DFT results

| compound | space group | case | theory | result |
|---|---|---|---|---|
| NiSi2P3 | Imm2 | +3% uniaxial strain along [001], other dimensions held | DFT (PBEsol) | calculated electronic band gap 0.0 eV |
| Au4AgCuAl2 | R-3m | +6.75% shear strain between [11-20] and [1-100] | DFT (r2SCAN) | mean NN distance 2.637 Å; shortest Cu–neighbor distance in the first coordination shell 2.618 Å; longest Cu–neighbour distance in the first coordination sphere 2.775 Å |